First-principles data

Within DFT (r2SCAN), monoclinic Al$_{2}$Cu$_{2}$TeSe$_{3}$ [C2] is found to have a bulk modulus of 67 GPa.

Within DFT (r2SCAN), monoclinic AlGaCu$_{2}$Te$_{2}$S$_{2}$ [C2] is found to have a bulk modulus of 67 GPa.

Within DFT (r2SCAN), orthorhombic IrZrSi [Pnma] is found to have a bulk modulus of 215 GPa.

Within r2SCAN+rVV10, trigonal V$_{5}$Rb$_{3}$O$_{14}$ [P31m] is found to have a bulk modulus of 46 GPa.

monoclinic FeLiGe$_{2}$O$_{6}$ [C2/c] was studied in r2SCAN+U, where its bulk modulus equals 92 GPa.

Within DFT (r2SCAN), Sc3IrAg2 [P-3m1] is found to have a bulk modulus of 115 GPa.

Within r2SCAN+rVV10, orthorhombic CdTbRbTe$_{3}$ [Cmcm] is found to have a bulk modulus of 23 GPa.

monoclinic TiSe$_{2}$O$_{6}$ [P2$_{1}$/c] was studied in DFT (r2SCAN), where its bulk modulus equals 48 GPa.